{"formula": "MnCrF6", "sg": "P-1", "xc": "r2SCAN+U", "maximum local magnetic moment [Bohr magnetons]": 3.35, "saturation magnetisation μ_0M_s [T]": 0.00, "lowest energy among non-FM spin configurations, referenced to FM [meV per magnetic atom]": -4.2}
{"formula": "Li2PtAs2", "sg": "P-3m1, #164", "xc": "DFT-r2SCAN", "net spin moment [Bohr magnetons per atom]": 0.00}
{"formula": "Bi2S2BrCl", "sg": "Pmm2, #25", "xc": "vdW-DF3-opt2", "theoretical Eg [eV]": 1.38}
{"formula": "CrGeO3(OH)", "sg": "Pm, #6", "xc": "DFT-r2SCAN", "maximum local magnetic moment [Bohr magnetons]": 2.36, "saturation magnetisation μ_0M_s [T]": 0.00, "lowest energy among non-FM spin configurations, referenced to FM [meV per magnetic atom]": -51}
{"formula": "P4Se2S2", "sg": "Cmc21", "xc": "r2SCAN+D4", "net spin moment [Bohr magnetons per atom]": 0.00}
{"formula": "CsCl-type ScCu", "xc": "DFT-r2SCAN", "remark": "metallic, and in good metals electrons carry most of the heat", "κel at 300 K from the Wiedemann–Franz relation [W/m-K]": 33.00, "mean sound velocity (Debye average) [km/s]": 3.23, "maximum sound velocity over all directions [km/s]": 5.57, "minimum acoustic velocity v_min over all propagation directions [km/s]": 2.59, "polycrystalline specific acoustic impedance ρv_L [MRayl]": 28.8, "minimum lattice thermal conductivity at 300 K (Cahill model) [W/m-K]": 0.85}
{"formula": "EuB2O3F2", "sg": "P321, #150", "xc": "PBEsol with Hubbard-I f levels", "theoretical Hubbard-I band gap, where it vanishes or is determined by a 4f level [eV]": 4.1}
{"formula": "ZnTiN2", "sg": "P3m1", "xc": "DFT-HSE06", "net spin moment [Bohr magnetons per atom]": 0.00}
{"formula": "NpTe2", "sg": "P4/nmm, #129", "xc": "r2SCAN+rVV10", "mass per unit volume [g/cm3]": 9.09, "decomposition energy (negative if stable) [meV/atom]": -40, "cohesion energy [eV/atom]": 4.52}
{"formula": "RbLi2Bi", "sg": "Fm-3m, #225", "xc": "DFT-HSE06", "theoretical Eg [eV]": 1.11}
{"formula": "ZnGeAsP", "sg": "I212121, #24", "xc": "DD-RSH-CAM with spin-orbit coupling", "theoretical Eg [eV]": 1.65}
{"formula": "CrTiO3", "sg": "P-1, #2", "xc": "r2SCAN+U", "decomposition energy (negative if stable) [meV/atom]": 22}
{"formula": "TlCuCdTe2", "sg": "I-4m2", "xc": "r2SCAN+rVV10", "theoretical Eg [eV]": 0.39}
{"formula": "Sr3TeS2", "sg": "C2/m, #12", "xc": "DD-r2SCANH with spin-orbit coupling", "bandgap difference (lowest direct − fundamental, DD-r2SCANH) [eV]": 0.47}
{"formula": "NaBaI3", "sg": "Cmcm", "xc": "diffusion Monte Carlo on cohesion (with LDA's fixed nodes, against r2SCAN)", "DMC correction to the cohesive energy [eV/atom]": 0.11}
{"formula": "AlPS4", "sg": "P-42c", "xc": "diffusion Monte Carlo on cohesion (with LDA's fixed nodes)", "E_coh (DMC) [eV/atom]": 3.80}
{"formula": "CaB2S4", "sg": "I-4, #82", "xc": "DFT-r2SCAN", "mass per unit volume [g/cm3]": 2.53, "decomposition energy (negative if stable) [meV/atom]": 64, "cohesion energy [eV/atom]": 4.75}
{"formula": "RbFeZnP2", "sg": "Cccm, #66", "xc": "DFT-r2SCAN", "net spin moment [Bohr magnetons per atom]": 0.00}
{"formula": "sodium thiocyanate (NaSCN)", "sg": "R3m, #160", "xc": "DFT-r2SCAN", "mass per unit volume [g/cm3]": 1.72, "decomposition energy (negative if stable) [meV/atom]": 113, "cohesion energy [eV/atom]": 4.50, "observed": "NaSCN (Pnma): density 1.73 g/cm³"}
{"formula": "Na2CaHg3Bi3", "sg": "P63/mcm", "xc": "DFT-r2SCAN", "net spin moment [Bohr magnetons per atom]": 0.00}
{"formula": "Sr2AgFeO6", "sg": "I4/m, #87", "xc": "r2SCAN+U", "mass per unit volume [g/cm3]": 5.91, "decomposition energy (negative if stable) [meV/atom]": 114, "electronic density of states at the Fermi level N(EF) [per eV per atom]": 0.22}
{"formula": "Ta5NbMn6C2", "sg": "I41md, #109", "case": "double counting: fixed, kelvin: 600", "xc": "PBEsol+DMFT at 600 K with a fixed double counting, paramagnetic", "paramagnetic DMFT band gap [eV]": 0.0, "DFT+DMFT mass enhancement factor": 2.5, "γ_DMFT per f.u. [mJ/(mol K²)]": 141.2, "DMFT persistent local moment [Bohr magnetons]": 1.6, "instantaneous on-site magnetic moment m_inst (DMFT) [Bohr magnetons]": 2.59}
{"formula": "Mn7Ge2", "sg": "P-3m1, #164", "xc": "DFT-PBE", "maximum local magnetic moment [Bohr magnetons]": 2.55, "saturation magnetisation μ_0M_s [T]": 0.47, "absolute value of the spin polarization at EF [%]": 69, "lowest energy among non-FM spin configurations, referenced to FM [meV per magnetic atom]": 7}
{"formula": "LiBeCl3", "sg": "Cc", "xc": "r2SCAN0", "net spin moment [Bohr magnetons per atom]": 0.00}